DFT results

crystal & system & theory & remark & ΔE_bulk of the parent phase relative to the m-phase (P21/c) [meV per cation] \\
\hline
freestanding ZrO₂ membrane with (110) faces and 2 cation layers, derived from the centrosymmetric Pbcn polymorph & clean slab with symmetry constraints, indexed to a 5.0 × 5.6 × 5.2 Å bulk cell & r2SCAN+rVV10 & not checked against measurements & 142.5 \\
freestanding HfO₂ membrane with (111) faces and 2 cation layers, derived from the polar oIII polymorph (Pca2_1) & 4 × (2 F in place of one O) on each side of the 45 Å² cell, polar c-axis, sides named by the as-cut polarization direction & PBEsol on r2SCAN+rVV10 geometries & not checked against measurements & 60.0 \\
freestanding Hf₀.₅Zr₀.₅O₂ membrane with (010) faces and 6 cation layers, derived from the polar oIII polymorph (Pca2_1) & polarized along c, alternating planes of hafnium and zirconium, 2 oxygen per 27 Å² of each face exchanged for 2 fluorine apiece & r2SCAN on r2SCAN+rVV10 geometries & not checked against measurements & 54.6 \\